Computed values

(101)-oriented α-cristobalite SiO<sub>2</sub> with a single-silanol surface concentration of 4.9 × 10¹⁴ cm⁻², O atom (in C3H9O4Si; bonded to O and Si) of the adsorbed product of the step O-SiMe2(OMe)* + O3 → O-SiMe(OMe)(OOOMe)* (earlier: SiMe2(OMe)2 binds at O-H and loses OMe as MeOH), coverage 0.61 per nm² / r2SCAN on r2SCAN+rVV10 geometries (remark: the product may have lower forms; less sure, as electrons probably drifted into a level that the hole pulls down) / Bader charge of O (with the core hole, counting its charge) -0.46 e / adsorbate's gain of Bader electrons with the core hole (which overstates the charge transfer) 0.09
monoclinic HfO<sub>2</sub>, fluorine–scandium complex (F<sub>O</sub>–Sc<sub>Hf</sub>), charge 0, on the O site with 3 Hf at 2.04 to 2.14 Å / r2SCAN meta-GGA / Bader charge of O (one atom 2.2 Å from the defect's centre, the lower in value of 2 sorts there) -1.35 e / Bader charge of O (mean over 2 atoms 2.2 Å from the defect's centre, the higher in value of 2 sorts there) -1.29 e / Bader charge of O (one atom 2.6 Å from the defect's centre) -1.35 e / Bader charge of O (one atom 2.8 Å from the defect's centre) -1.35 e / Bader charge of Hf (one atom 2.8 Å from the defect's centre) 2.65 e / Bader charge of Hf (one atom 3.1 Å from the defect's centre) 2.65 e
amorphous Al<sub>2</sub>O<sub>3</sub> with a surface OH density of 7.2 nm⁻², O atom (bonded to C and Si, and to Al of the surface) of intact adsorbed Si(OEt)4, coverage 0.45 per nm² / r2SCAN on r2SCAN+rVV10 geometries (remark: one small patch, and a learned potential made the glass; the surface is metastable, as it has a lower form) / Bader charge of O (ground state) -1.42 e / Bader charge of O (with the core hole, counting its charge) -0.82 e / adsorbate's gain of Bader electrons with the core hole (which overstates the charge transfer) 0.10
alpha-quartz GeO<sub>2</sub> (No. 152), yttrium–hydrogen complex (Y<sub>Ge</sub>–H<sub>i</sub>), charge 0 / r2SCAN meta-GGA / Bader charge of O (one atom 3.2 Å from the defect's centre) -1.27 e / Bader charge of Ge (one atom 3.2 Å from the defect's centre) 2.49 e / Bader charge of O (one atom 3.5 Å from the defect's centre) -1.26 e / Bader charge of Ge (one atom 3.6 Å from the defect's centre) 2.48 e / Bader charge of O (one atom 3.7 Å from the defect's centre) -1.26 e / Bader charge of O (one atom 3.9 Å from the defect's centre) -1.27 e